hybrid DFT (HSE06) predicts that TmPS [Pnma] (remark: 4f levels left out) has a calculated E_gap of 0.56 eV. DFT (r2SCAN) gives VCr3Mn4 [Pmmm] a calculated E_gap of 0.00 eV. GW (G₀W₀@r²SCAN) predicts that Mg2GaPN4 [Pmn2_1] has a calculated E_gap of 4.62 eV. hybrid DFT (HSE06) predicts that KCu2PdBr8 [P-1] has a calculated E_gap of 0.37 eV. r²SCAN+rVV10 gives SrSb [P-62m] a calculated E_gap of 0.00 eV. hybrid DFT (HSE06) gives K2Pd2UTe4 [C2/m] a calculated E_gap of 0.00 eV. hybrid DFT (HSE06) predicts that α-metaboric acid (H3B3O6) has a calculated E_gap of 8.24 eV. DFT (r2SCAN) gives Ti3Mo2Ga [Cmmm] a calculated E_gap of 0.00 eV. hybrid DFT (HSE06) predicts that Sr7CaMn3Ti5O24 [Cm] has a calculated E_gap of 2.05 eV. hybrid DFT (HSE06) gives KTi2Br6 [C2/m] a calculated E_gap of 0.80 eV. DFT (r2SCAN) predicts that BaRh3Ge6 [Cmcm] has a calculated E_gap of 0.00 eV. DFT (r2SCAN) gives Ti5CrCo6 [Cmmm] a calculated E_gap of 0.00 eV. hybrid DFT (HSE06) gives SrCa2ZnF8 [P2/m] a calculated E_gap of 7.75 eV. DFT (r2SCAN) predicts that NiRuAs6 [C2/m] has a calculated E_gap of 0.00 eV. hybrid DFT (HSE06) gives NaSr2LaTi4O12 [P-42m] a calculated E_gap of 3.39 eV. hybrid DFT (HSE06) gives Rb4Cu2SbP [Amm2] a calculated E_gap of 1.78 eV.